First-principles data

- CH₃C(CH₂)(CH₃)N/Mo(111) adsorption system: r²SCAN+rVV10//rev-vdW-DF2 (remark: the same calculation in rev-vdW-DF2 missed its lab check) formation energy (against CH4(g), NH3(g) and H2(g)) 2.01 eV